First-principles data

HSE06 gives Y3Pd(PO4)4 (space group P1) a calculated minimum direct band gap of 2.63 eV. r2SCAN+rVV10 predicts that the CsSmCdSe3(010) surface (space group Cmcm) (remark: 4f levels left out) has an electron affinity at the semilocal level of 0.85 eV and a semilocal ionization energy of 3.41 eV. r2SCAN+rVV10 gives CuAsTe (space group Pnma) a formation energy per atom of -0.05 eV per atom. r2SCAN gives the (110) surface of inverse spinel NiFe2O4 (space group Imma) (remark: on (110), C next to Fe, H to Fe and O) a r²SCAN barrier height ΔE‡ for dissociating adsorbed CH4 of 0.83 eV, a kinetic barrier to dissociative adsorption of CH4 gas with the r2SCAN meta-GGA of 0.725 eV and an ETS for CH4 dissociation in r2SCAN of 0.72 eV. r2SCAN gives the Fe2P-type Pt2Ge(21-31) surface a specific surface energy of 1.27 J m⁻². r2SCAN gives the (02-21) surface of YbAgAl2 (space group R-3m) a ΔE_ads of undissociated CH4 at the r²SCAN level of -0.27 eV. r2SCAN predicts that Co2Ni2Cu (space group P-3m1) has a shear modulus G of 95 GPa and an elastic modulus of 248 GPa. LDA gives B20 CoSi (space group P213) a shear modulus G of 133 GPa and an elastic modulus of 341 GPa.